We ran MACE-MPA-0 (machine-learned potential) on a sulfur-on-nitrogen substitution (SN) in C3Lu2N6 (R32) (1/24 substitution) and found that its substitutional energy is 1.27 eV.

We ran r2SCAN+SOC on the (100) surface of SrScSn (P4/nmm) (9.5 Å film) (remark: doubtful: it includes the strain energy of another functional's geometry) and found that its surface energy σ is 0.88 J m-2.

When the (11-20) facet of Co2NiPd2 (R3m) (t_film = 6.5 Å) is calculated with HSE, the computed bandgap is 0.00 eV.

When the (110) facet of Fe3Ni5Pt2 (P4/mmm) (t_film = 5.5 Å) is calculated with r²SCAN, the total magnetic moment per atom is 1.41 μ_B/atom.

When a neutral iridium vacancy defect (VIr) (site 1 of 3) in Ir5Ti6W (Cmmm) (supercell size: 36 atoms, reference: pure elements) is calculated with r2SCAN+SOC (remark: doubtful: it includes the strain energy of another functional's geometry), the formation energy E_f is 2.07 eV.

When the (10-10) facet of In5Sn (R32) (t_film = 9.9 Å) is calculated with HSEsol (remark: doubtful: it includes the strain energy of another functional's geometry), the surface energy σ is 0.39 J m-2.

When Hf2S3TaTe3 (Cm) is calculated with r2SCAN+D3(BJ), the DOS near E_F (about ±0.2 eV) is 0.388 states/eV per atom.

We ran r²SCAN on the (001) facet of wolframite-type iron vanadate (P2/c) (t_film = 4.8 Å) (remark: not the ground state; doubtful: it includes the strain energy of another functional's geometry) and found that its surface energy σ is 0.73 J m-2.

We ran HISS+SOC on a 2D slab of Br6SnZr (C2/m) (1L nanosheet) and found that its computed bandgap is 3.02 eV.

We ran optB88-vdW on KLi6IrO6 (R-3m) and found that its DOS near E_F (about ±0.4 eV) is 0.313 states/eV per atom, its near-E_F spin polarization is -71.57 % and its highest spin moment of any atom is 1.156 Bohr magnetons.

We ran mBEEF on a nitrogen-on-tellurium substitution (NTe) in rock-salt gallium telluride (Fm-3m) (1/16 substitution) and found that its DOS near E_F (about ±0.4 eV) is 0.372 states/eV per atom.

When a neutral H interstitial in Ti2Si (P31m) (27-atom cell) is calculated with r2SCAN-L, the DOS near E_F (about ±0.4 eV) is 0.625 states/eV per atom.

We ran vdW-DF-cx on W substituting for Nb in NbIr (P4/mmm) (12.5% W) and found that its DOS near E_F (about ±0.4 eV) is 0.747 states/eV per atom.

When the (10-10) facet of Ag2CrO2 (P-3m1) (t_film = 10.1 Å) is calculated with HSE12s, the highest spin moment of any atom is 2.631 Bohr magnetons.

We ran r²SCAN on SSeZn2 (P1) and found that its lattice parameter a is 3.904 Å, its lattice constant b is 3.904 Å and its lattice constant c is 19.33 Å.

We ran rMS-RPBEl on a neutral Ca interstitial in Ca6Mg2N (Fm-3m) (36-atom cell) and found that its DOS near E_F (about ±0.4 eV) is 0.730 states/eV per atom.

When a neutral hafnium vacancy defect (VHf) (site 3 of 4) in C3Hf4N3Zr2 (Pmm2) (24-atom host supercell) is calculated with r2SCAN+SOC, the DOS near E_F (about ±0.4 eV) is 0.166 states/eV per atom.

We ran TASK on a bismuth-on-tellurium substitution (BiTe) in HK2RbTe (P4/mmm) (1/8 substitution) and found that its computed largest energy gap near the Fermi level is 3.847 eV and its computed energy separation between the highest filled and lowest empty states is 0.000 eV.

We ran PBEsol+DMFT on Mg4RhNi (P4/mmm) and found that its largest screened d-shell local moment in the paramagnetic phase is 0.075 Bohr magnetons, its instantaneous d-shell moment (maximum over sites) is 0.921 Bohr magnetons and its quasiparticle mass enhancement 1/Z is 1.115.

When Ga3KNa2Te6 (C2/m) is calculated with PET-MAD-S 1.6 (machine-learned potential) (remark: doubtful: the cell and its end members may not have kept one structure), the formation energy referenced to the R-3m phases of NaGaTe2 and KGaTe2 is 9.807 meV per atom.

We ran HISS on the (001) facet of AgS2Y (P-421m) (t_film = 16.3 Å) and found that its EA is 3.12 eV.

We ran GGA-PBEsol on AuCuF6 (R-3) (remark: doubtful: the gap is so narrow that the bands may be crossed or inverted) and found that its computed lowest direct bandgap is 0.330 eV.

We ran WC on a lead-on-arsenic substitution (PbAs) in AsFe2PSr (I4mm) (1/5 substitution) and found that its DOS near E_F (about ±0.4 eV) is 0.752 states/eV per atom.

We ran HISS on a (11-20)-oriented slab of BaGa2LaPd2 (about 9 Å thick, with tin in place of the outermost gallium) and found that its computed bandgap is 0.00 eV.

We ran rMS-RPBEl on Ca2MgS3 (Immm) (remark: doubtful: it includes the strain energy of another functional's geometry) and found that its enthalpy of formation is -1.85 eV per atom.

We ran SCAN on the (11-20) facet of BrCl2Cs3 (P-3m1) (t_film = 12.4 Å) and found that its valence band maximum below the vacuum level is 5.52 eV.

When a nitrogen-on-oxygen substitution (NO) (site 4 of 8) in CdGeO4Zn (Cm) (with 12.5% nitrogen) is calculated with rev-vdW-DF2, the total magnetization of the cell is 1 Bohr magnetons and the highest spin moment of any atom is 0.422 Bohr magnetons.

We ran r²SCAN on a copper-on-platinum substitution (CuPt) in MoPt3Ru3Ta (P-6m2) (1/9 substitution) and found that its lattice parameter a is 5.532 Å, its lattice constant c is 4.402 Å, its ⟨d⟩ from the doped site to its 12 NNs is 2.724 Å and its lattice volume change on a per-atom basis is -0.762 %.

When the (110) facet of HfN4TiZr2 (P4mm) (t_film = 4.5 Å) is calculated with r2SCAN+SOC (remark: doubtful: it includes the strain energy of another functional's geometry), the surface energy σ is 1.55 J m-2.

We ran r²SCAN on Gd4O9Sr3 (R3) and found that its computed largest energy gap near the Fermi level is 3.289 eV and its computed energy separation between the highest filled and lowest empty states is 3.289 eV.

When the (010) surface of Ti3Se (Cmcm) (9.4 Å film) is calculated with HSE, the computed bandgap is 0.00 eV.

We ran WC on a neutral O interstitial in CsLiZrF6 (P312) (27-atom cell, from the pure elements) and found that its formation energy E_f is 2.29 eV.